DFT results

Q: What does r²SCAN give for LuPdAl (Imma)?
A: The net spin moment is 0.00 μ_B/atom.

Task: estimate the r2SCAN+rVV10 result for tetragonal SrCu4P3 (P4/mmm, No. 123).
Answer: crystal density 5.96 g/cm3, energy above the convex hull of competing phases 5 meV atom⁻¹, cohesive energy 4.11 eV atom⁻¹ and total density of states (TDOS) at EF 0.27 per eV per atom